At the r2SCAN+rVV10 level, one NO molecule in methyl-terminated OSG (SiCOH) with Me/Si ≈ 0.67 (Si27C18O45H54 cell) (at one cell's lowest site, centred 3.09 Å from the nearest atom of the undisturbed glass, closest contact O to H 2.63 Å) (remark: not checked against measurements; the glass is a bond-switching model; the search can miss sites where the gas takes an electron or reacts) shows a solution energy (from the free gas, negative if bound) of -0.34 eV and a zero-point correction to the solution energy of 0.03 eV. At the r2SCAN level, an O atom (bonded to 2 Ga and 1 Zn; 3.30 Å from the defect) at an O vacancy (charge +2; the missing O was bonded to 1 Ga and 2 Zn; nearest metals Ga at 2.0 Å, Ga at 3.0 Å, Zn at 3.0 Å, Zn at 3.0 Å and Ga at 3.1 Å) in amorphous InGaZnO4 quenched at 270 K/ps (remark: not checked against measurements; a learned potential made the glass; includes a lasting rearrangement of the glass; without the cell's charged background, about 0.2 eV higher per unit of positive charge; with the core hole its sign may differ) shows an initial-state O 1s binding-energy shift (relative to its element's mean in the defect-free film) of -0.44 eV and an initial-state O 1s binding-energy shift (relative to the same atom without the defect) of 0.28 eV. According to RPBE, a 4-atom Pd cluster on Ru(0001), with a quarter layer of O in hcp hollows (2×2) (lowest form found, unreacted with the surface) (remark: the same calculation in r2SCAN+rVV10 missed its lab check; a larger cell may hold a lower, longer shape; rests on an intact structure that is metastable against reacting with the surface; this method wrongly makes the bulk metal magnetic) has an energy per atom relative to the bulk metal of 0.41 eV. According to HSE06, O vacancy with added N near the amorphous Al2O3/amorphous InGaZnO4 interface (5.1 Å into the amorphous Al2O3 from interface 2) (remark: one site in one model; this method missed its lab check) has a transition level above valence band of amorphous InGaZnO4 (0/-1) of 2.60 eV. At the transition-state theory on r2SCAN+rVV10 level, acetylacetone (enol) adsorbed on clean W(110) (1.13 nm² cell) shows a Arrhenius activation energy of molecular desorption (250 °C) of 3.15 eV, a log10 of the prefactor of molecular desorption in s⁻¹ (250 °C) of 20.7, a log10 of the rate constant of molecular desorption in s⁻¹ (150 °C) of -16.9, a log10 of the rate constant of molecular desorption in s⁻¹ (250 °C) of -9.7, a log10 of the rate constant of molecular desorption in s⁻¹ (350 °C) of -4.8 and a log10 of the rate constant of molecular desorption in s⁻¹ (450 °C) of -1.3. At the binary-encounter-Bethe (BEB) theory on Hartree-Fock orbitals with an ωB97M-V threshold level, gaseous Mo(OMe) (name: methoxomolybdenum) (remark: not checked against measurements; Hartree-Fock's electronic state may differ from DFT's) shows a total electron-impact ionization cross section at 50 eV of 9.61 Å², a total electron-impact ionization cross section at 70 eV of 10.1 Å², a total electron-impact ionization cross section at 100 eV of 9.80 Å², a total electron-impact ionization cross section at 200 eV of 7.88 Å², a total electron-impact ionization cross section at 500 eV of 4.70 Å² and a total electron-impact ionization cross section at 1000 eV of 2.87 Å². According to RPBE-D3//r2SCAN+rVV10, SiCl4 adsorbed on fluorinated anatase TiO2(101), with 5.2 terminal F and 5.2 bridging F per nm² (coverage 0.86 per nm², intact) (remark: not checked against measurements) has an adsorption energy (negative if bound) of -0.34 eV. At the r2SCAN+rVV10 level, a C atom (bonded to 3 H and N; one of 6 alike) of gaseous tris(dimethylamido)bismuth (Bi(NMe2)3) (isolated molecule) shows a shortest bond length C-H of 1.09 Å, a longest bond length C-H of 1.10 Å and a bond length C-N of 1.45 Å. At the ωB97M-V//r2SCAN+rVV10 level, isopropanol adsorbed on amorphous Al2O3 with 7.2 OH per nm² (1.11 nm² cell) (remark: not checked against measurements; one patch of a glass that a learned potential made; the slab has a lower form) shows a molecular adsorption energy (negative if bound) of -1.26 eV. According to LC-ωPBE-D3(BJ)/SMD//B3LYP-D4, the aqueous cleavage of the Si-C bond of Si(CH2SiH3)(OH)2-CH2SiH3 (a cluster model of SiC or SiCO) by water (3 further explicit waters, in pure water, direct path with no adduct) (remark: this method missed its lab check) has a Gibbs energy barrier at 25 °C (largest rise from the reactants or any minimum reached first) of 199.6 kJ/mol and a log10 of the Eyring rate per bond in s⁻¹ (25 °C, in pure water) of -22.2. According to DLPNO-CCSD(T)/CBS//B3LYP-D4 plus ωB97M-V/SMD solvation, the aqueous scission of the silicon–oxygen bond in Si(OSiH3)(OH)2-OSiH3 (a molecular model for SiO2) by HF in the presence of H3O⁺ (3 further explicit waters, etchant at 1 mol/L, its parts already together, associative path) (remark: this method missed its lab check) has a Gibbs energy of the reactant complex relative to the separated reactants (25 °C) of 35.5 kJ/mol, a Gibbs energy of the first transition state relative to the separated reactants (Si-F forms and 3 H transfers, 25 °C) of 78.1 kJ/mol, a Gibbs energy of the first intermediate relative to the separated reactants (adduct, 25 °C) of 20.7 kJ/mol, a Gibbs energy of the second transition state relative to the separated reactants (H transfer, 25 °C) of 59.4 kJ/mol, a Gibbs energy of the second intermediate relative to the separated reactants (adduct, 25 °C) of 50.6 kJ/mol and a Gibbs energy of the third transition state relative to the separated reactants (H transfer, 25 °C) of 54.1 kJ/mol. According to PBEsol on r2SCAN geometries, Ni impurity in TiN (titanium nitride) (#225) (rich limits set by the pure elements or spontaneous vacancies, ignoring other compounds) (remark: the same calculation in r2SCAN missed its lab check; may not be converged with the cell's size; this route is in doubt) has an equilibrium activation energy of diffusion by Ti vacancies, from its most stable site (Ti-rich) of 6.18 eV and an equilibrium activation energy of diffusion by Ti vacancies, from its most stable site (N-rich) of 2.44 eV.